When Zr<sub>2</sub>FeGaC [P4/mmm] is calculated with PET-OMat-S (machine-learned potential) (remark: not the ground state), the minimum optical phonon frequency ω<sub>min</sub> at the Γ point (imaginary modes negative) is 51.62 1/cm.

When C<sub>22</sub>H<sub>14</sub>N<sub>2</sub> [P2<sub>1</sub>/c] (3 GPa) is calculated with r2SCAN+D3(BJ), the minimum optical phonon frequency ω<sub>min</sub> at the Γ point (imaginary modes negative) is 54.57 1/cm.

When La<sub>5</sub>Ag<sub>4</sub>Zn [P4/mmm] is calculated with PET-OMAD-S (machine-learned potential) (remark: doubtful: it relaxed to a cell whose proportions differ from the given one's by over 8%), the minimum optical phonon frequency ω<sub>min</sub> at the Γ point (imaginary modes negative) is 28.55 1/cm.

When Ti<sub>3</sub>Ru<sub>4</sub>Ge<sub>4</sub> [Immm] is calculated with PET-OMAD-S (machine-learned potential), the minimum optical phonon frequency ω<sub>min</sub> at the Γ point (imaginary modes negative) is 82.87 1/cm.

We ran PET-OMat-S (machine-learned potential) on ordered GeS<sub>0.25</sub>Se<sub>0.5</sub>Te<sub>0.25</sub> [I-42m] (remark: doubtful: it relaxed to a cell whose proportions differ from the given one's by over 8%) and found that its minimum optical phonon frequency ω<sub>min</sub> at the Γ point (imaginary modes negative) is -105.7 1/cm.

We ran vdW-DF2 on trigonal selenium (+1.5% [11-20] uniaxial strain) and found that its minimum optical phonon frequency ω<sub>min</sub> at the Γ point (imaginary modes negative) is 95.17 1/cm.

When Ga2Al2BAs5 [R3m] is calculated with SevenNet-0 (machine-learned potential), the minimum optical phonon frequency ω<sub>min</sub> at the Γ point (imaginary modes negative) is 41.30 1/cm.

We ran SevenNet-l3i5 (machine-learned potential) on CaCoIn<sub>2</sub> [Cmcm] and found that its minimum optical phonon frequency ω<sub>min</sub> at the Γ point (imaginary modes negative) is 66.67 1/cm.

We ran rev-vdW-DF2 on ZrHfSnTe₆ [P3m1, #156] and found that its minimum optical phonon frequency ω<sub>min</sub> at the Γ point (imaginary modes negative) is 16.53 1/cm.

We ran SevenNet-l3i5 (machine-learned potential) on HfNiSi3 [P2/m] and found that its minimum optical phonon frequency ω<sub>min</sub> at the Γ point (imaginary modes negative) is -31.74 1/cm.

We ran MACE-MPA-0 (machine-learned potential) on Ga<sub>5</sub>AsSe<sub>4</sub> [Immm] and found that its minimum optical phonon frequency ω<sub>min</sub> at the Γ point (imaginary modes negative) is 52.52 1/cm.

We ran MACE-MPA-0+D3(BJ) (machine-learned potential) on Sr3Bi2Te6 [R-3m] and found that its minimum optical phonon frequency ω<sub>min</sub> at the Γ point (imaginary modes negative) is 27.83 1/cm.

When Ta<sub>7</sub>Mo [Pmmm] is calculated with MACE-MPA-0 (machine-learned potential), the minimum optical phonon frequency ω<sub>min</sub> at the Γ point (imaginary modes negative) is 64.36 1/cm.

We ran PET-OMat-S (machine-learned potential) on SrInAlS<sub>4</sub> [P4/nbm] and found that its minimum optical phonon frequency ω<sub>min</sub> at the Γ point (imaginary modes negative) is 55.15 1/cm.

When SmPt₂Zn₂ [P4/mmm, #123] is calculated with MACE-MPA-0 (machine-learned potential), the minimum optical phonon frequency ω<sub>min</sub> at the Γ point (imaginary modes negative) is 72.11 1/cm.

We ran PET-OMat-S (machine-learned potential) on HfIrSn [F-43m] and found that its minimum optical phonon frequency ω<sub>min</sub> at the Γ point (imaginary modes negative) is 121.1 1/cm.

When C<sub>4</sub>H<sub>10</sub>Se [P2<sub>1</sub>] is calculated with PET-OMAD-S+D3(BJ) (machine-learned potential), the minimum optical phonon frequency ω<sub>min</sub> at the Γ point (imaginary modes negative) is 50.23 1/cm.

When Ta<sub>2</sub>V<sub>3</sub>W [R-3m] is calculated with PET-OMAD-S (machine-learned potential), the minimum optical phonon frequency ω<sub>min</sub> at the Γ point (imaginary modes negative) is 132.3 1/cm.

We ran rVV10 on C<sub>13</sub>H<sub>12</sub>N<sub>2</sub>O<sub>2</sub> [P-1] (3 GPa) and found that its minimum optical phonon frequency ω<sub>min</sub> at the Γ point (imaginary modes negative) is 68.12 1/cm.

When ZrMo<sub>5</sub> [Cmmm] is calculated with PET-OMat-S (machine-learned potential), the minimum optical phonon frequency ω<sub>min</sub> at the Γ point (imaginary modes negative) is 168.6 1/cm.

We ran rVV10 on C6H14O5 [C2] (at 6 GPa) and found that its minimum optical phonon frequency ω<sub>min</sub> at the Γ point (imaginary modes negative) is 70.37 1/cm.

When Sc<sub>3</sub>Ag<sub>2</sub>Cu [P-3m1] is calculated with MACE-MPA-0 (machine-learned potential), the minimum optical phonon frequency ω<sub>min</sub> at the Γ point (imaginary modes negative) is 53.74 1/cm.

When Pt2CoAl4 [P4/mmm] is calculated with HSE06, the minimum optical phonon frequency ω<sub>min</sub> at the Γ point (imaginary modes negative) is 106.7 1/cm.

When LaNi<sub>2</sub>Ga [P6<sub>3</sub>/mmc] is calculated with r²SCAN, the minimum optical phonon frequency ω<sub>min</sub> at the Γ point (imaginary modes negative) is 46.31 1/cm.

When C<sub>52</sub>H<sub>46</sub>O<sub>4</sub> [P-1] is calculated with rVV10, the minimum optical phonon frequency ω<sub>min</sub> at the Γ point (imaginary modes negative) is 37.34 1/cm.

When SnHg<sub>2</sub>ZnTe<sub>4</sub> [R3m] is calculated with PET-MAD-S 1.6 (machine-learned potential), the minimum optical phonon frequency ω<sub>min</sub> at the Γ point (imaginary modes negative) is -30.15 1/cm.

We ran PET-OMat-S (machine-learned potential) on Sn2Pb9Si5 [R3m] and found that its minimum optical phonon frequency ω<sub>min</sub> at the Γ point (imaginary modes negative) is -36.72 1/cm.

We ran PET-OMat-S (machine-learned potential) on SrNiPt<sub>3</sub>S<sub>5</sub>O<sub>3</sub> [Cm] and found that its minimum optical phonon frequency ω<sub>min</sub> at the Γ point (imaginary modes negative) is 68.70 1/cm.

We ran PBEsol on Cu6MgGe [P4/mmm] and found that its minimum optical phonon frequency ω<sub>min</sub> at the Γ point (imaginary modes negative) is 117.5 1/cm.

When Ta<sub>7</sub>Co [Pm-3] is calculated with PBEsol, the minimum optical phonon frequency ω<sub>min</sub> at the Γ point (imaginary modes negative) is 84.08 1/cm.

We ran PBEsol on Hg<sub>2</sub>Zn<sub>4</sub>SeTe<sub>5</sub> [P3m1] and found that its minimum optical phonon frequency ω<sub>min</sub> at the Γ point (imaginary modes negative) is 17.88 1/cm.

When Zr2NbB4 [Immm] is calculated with PET-MAD-S 1.6 (machine-learned potential), the minimum optical phonon frequency ω<sub>min</sub> at the Γ point (imaginary modes negative) is 177.0 1/cm.